Calculated properties

## O vacancy close to the o-HfO₂(100)/a-SiO₂ heterointerface, 4.5 Å into the orthorhombic HfO2 from interface 1, at a site bonded to 3 Hf
HSE06 results
remark: one site in one model; a nearby site is lower; a lower state of another sort isn't counted; this method missed its lab check; includes rebonding
vertical level above valence band of orthorhombic HfO2 (charge +2 to +1): 5.43 eV
relaxation energy after the vertical transition (charge +2 to +1): 1.49 eV
vertical level above valence band of orthorhombic HfO2 (charge +1 to +2): 2.52 eV
relaxation energy after the vertical transition (charge +1 to +2): 1.42 eV
mass-weighted displacement ΔQ between the charge states (+2/+1): 11.3 amu^½ Å